Calculated properties

[r2SCAN meta-GGA] α-Ge₃N₄, -2.4% (0001) biaxial strain: E_strained − E_unstrained = 17.03 meV per atom, mean in-plane stress (negative in compression) = -9.265 GPa
[DFT (PBE)] tetragonal TaBiCa₂O₆ (space group I4/m), in the unit cell of Pb₂BiTaO₆: electron effective mass = 0.64 m_0
[DFT (PBEsol)] WMoS4, sheet (remark: without LO-TO splitting): highest-frequency Γ mode without LO–TO splitting = 460 1/cm
[DFT (PBEsol)] diamond-cubic Si (space group Fd-3m), external pressure of 1.5 GPa: static dielectric constant ε0 = 13.3; vs experiment: Si (diamond, Fd-3m) at ambient pressure: static permittivity = 11.7
[SevenNet-0 (machine-learned potential)] HfTiSe4 (space group Pm): cell volume per atom = 22.1 Å³/atom
[revPBE] monoclinic Al₅InP₆ (space group Cm): harmonic mean of the directional hole effective masses = 0.422 m_0
[vdW-DF2] trigonal AgNaBr₂ (space group P3m1): electron effective mass = 0.30 m_0
[DFT (PBEsol)] AlV (space group P-6m2): unit-cell parameter a = 2.730 Å, cell length c = 4.376 Å, volumetric mass density = 4.580 g cm⁻³, average nearest-neighbor distance ⟨dNN⟩ = 2.697 Å, d_min(Al–first shell) = 2.697 Å, longest center-to-vertex distance in the Al coordination polyhedron = 2.730 Å
[DFT (PBEsol)] orthorhombic ordered Hf₀.₅Ti₀.₅SiO₄ (space group Pmmm), -4.5% (010) biaxial strain: cell volume per atom = 9.0 Å³/atom
[MACE-MPA-0 (machine-learned potential)] monoclinic FeMn₃P₄ (space group Pm): cell volume per atom = 11.3 Å³/atom
[SevenNet-l3i5+D3(BJ) (machine-learned potential)] rhombohedral ScIn₃O₆ (space group R3): compression modulus = 163 GPa
[rev-vdW-DF2] tetragonal Sn₃CdSe₄ (space group P4mm): volumetric mass density = 6.042 g cm⁻³, average nearest-neighbor distance ⟨dNN⟩ = 2.795 Å, unit-cell parameter a = 7.382 Å, cell length c = 3.956 Å, average Se-site bond length (4 nearest neighbors) = 2.876 Å
[SCAN] Sr2HfTiO6 (space group Pmm2): electron effective mass = 1.33 m_0
[EAM (force field)] hcp Mg (space group P6₃/mmc), +2% biaxial (0001) strain at constant perpendicular cell length (remark: without LO-TO splitting): highest-frequency Γ mode without LO–TO splitting = 308 1/cm; vs experiment: unstrained Mg (hcp, P63/mmc): highest zone-centre phonon = 7.23 THz (290 K, Γ3+ mode, from force-constant fit to measured phonon data)
[MACE-MPA-0+D3(BJ) (machine-learned potential)] orthorhombic PbCs₂O₃ (space group Cmcm), +2% (001) biaxial strain: cell volume per atom = 23.4 Å³/atom
[GW (G0W0@PBE)] orthorhombic SnHfO₄ (space group Cmmm): computed minimum direct energy gap = 3.687 eV
[PET-MAD-S 1.6 (machine-learned potential)] rhombohedral ordered Hf₀.₂Zr₀.₈N (space group R-3m): lowest optical phonon frequency at Γ (imaginary shown as negative) = 88.84 1/cm
[r2SCAN meta-GGA] rhombohedral AuNi₃ (space group R-3m), [1-100]–[11-20] shear strain: +2.25%: net spin moment = 0.53 μ_B/atom; vs experiment: unstrained Ni0.75Au0.25 (alloy, Fm-3m): saturation moment per atom = 0.32 μB (quenched solid solution, from saturation magnetisation extrapolated to 0 K)
[DFT (PBEsol)] orthorhombic Ti₂PbBaO₆ (space group Pmm2), [001]–[010] shear strain: +4.5%: E_strained − E_unstrained = 6.689 meV per atom, shear stress σs = 3.825 GPa
[WC] tetragonal ordered PdGe₀.₅Si₀.₅ (space group P4/mmm): density of states N(E) averaged over approximately EF ± 0.2 eV = 0.500 states/eV per atom, average vF = 6.351 10⁵ m/s
[DFT (PBEsol)] HfTiNbWN4 (space group P2/m): density of states N(E) averaged over approximately EF ± 0.2 eV = 0.428 states/eV per atom
[DFT-LDA] B2 AlRh (space group Pm-3m), external pressure of 10 GPa: cell volume per atom = 12.3 Å³/atom
[PBE+D3(BJ)] Sn5ZnO6 (space group Pmm2): ΔEf = -1.30 eV per atom
[DFT (PBE)] Pd2Ni2GeSi (space group P-6m2): density of states N(E) averaged over approximately EF ± 0.2 eV = 0.596 states/eV per atom